Simulation summary

Compound; Space group; Case; Theory; Surface energy σ [J m-2]
Ni6O7; P-1; (11-1) surface; DFT (r2SCAN); 1.16